First-principles data

Re2Al in I4/mmm, No. 139 by LDA => N(E) within ~0.4 eV of EF 0.431 states/eV per atom
ordered Sr1.5Ca1.5NbO4 in Fmmm, No. 69 by r²SCAN (remark: doubtful) => N(E) within ~0.4 eV of EF 0.459 states/eV per atom
hexagonal rhenium diboride, neutral interstitial O atom (O_i), 54-site supercell by AM05 => N(E) within ~0.4 eV of EF 0.207 states/eV per atom
TiCoSi in P31m, No. 157, substitutional Ga on the Si site (Ga_Si) (next to 3 Co and 6 Ti), substituted fraction x = 1/9 by r²SCAN => N(E) within ~0.4 eV of EF 0.616 states/eV per atom
ordered Nb3Al0.5In0.5 in Pm-3, No. 200 by PBEsol => N(E) within ~0.4 eV of EF 1.228 states/eV per atom
titanium nitride in I4/mmm, No. 139, (001) biaxial strain, ε∥ = -1% by PBEsol => N(E) within ~0.4 eV of EF 0.381 states/eV per atom
C54 TiSi2 in Fddd, neutral B interstitial, 36-atom cell by PBE => N(E) within ~0.4 eV of EF 0.308 states/eV per atom
HfWTi2O8 in Cmm2, No. 35 by RPBE => N(E) within ~0.4 eV of EF 0.349 states/eV per atom, spin polarization near the Fermi level 48.83 %, maximum site-projected spin moment 0.763 Bohr magnetons
CSi7 in P-4m2, No. 115, substitutional N on the C site (N_C), substituted fraction x = 1/4 by r²SCAN => N(E) within ~0.4 eV of EF 0.085 states/eV per atom
HfTiC in Cmmm, No. 65, substitutional Zr on the Ti site (Zr_Ti), substituted fraction x = 1/8 by PBEsol => N(E) within ~0.4 eV of EF 0.624 states/eV per atom
ordered Ta0.5Nb0.5N in Amm2, No. 38, neutral N vacancy (V_N), biaxially strained by +3% in the (11-20) plane, cell of 32 atoms by PBEsol => N(E) within ~0.4 eV of EF 0.275 states/eV per atom
ordered W0.5Mo0.5Si2 in Cmme, No. 67 by r²SCAN => N(E) within ~0.4 eV of EF 0.090 states/eV per atom